First-principles data

At the DFT-r2SCAN level, Rb2Ni3S4 (Fmmm, orthorhombic) shows a mean Bader charge (Rb) of 0.82 e, a mean Bader charge (Ni) of 0.48 e and a mean Bader charge (S) of -0.77 e.
At the DFT-r2SCAN level, ordered Na0.5Li0.5CeS2 (Imma, orthorhombic) shows an electron mass (along a) of 0.87 m_e, an electron mass (along b) of 0.89 m_e and an electron mass (along c) of 0.90 m_e.
At the r2SCAN+rVV10 shifted to the HSE06 gap level, SrHoAgTe3 (P21/m, monoclinic) shows a refractive index at 589 nm (at 18° from c) of 3.13, a refractive index at 589 nm (at 32° from a) of 3.19 and a refractive index at 589 nm (along b) of 3.22.
According to DFT-r2SCAN, SmCu2Ge2 (I4/mmm, tetragonal) has a plasma frequency of 5.08 eV, a rms Fermi velocity of 8.47 ×10⁵ m/s, a resistivity times mean free path of 16.6 ×10⁻¹⁶ Ω m², a lowest plasma frequency of 5.06 eV, a highest plasma frequency of 5.10 eV and a resistivity times mean free path along best axis of 15.0 ×10⁻¹⁶ Ω m².